Compound & Symmetry & System & Theory & Result \\
\hline
Ir-Co compound IrCo & P-6m2, hexagonal & (11-20)-oriented surface, 6.6 Å film & HSE06 & computed band gap 0.00 eV \\
full-Heusler Co2MnGa & - & point defect Ru_Ga, 1 in 8 & PBEsol & lattice constant a 5.653 Å; mean distance from the doped site to its 8 nearest neighbours 2.421 Å; change in volume per atom 1.083 % \\